Computed values

We ran r²SCAN+rVV10 on Ca2Pd2Ga (space group C2/c) and found that its E_f is -0.8 eV atom⁻¹.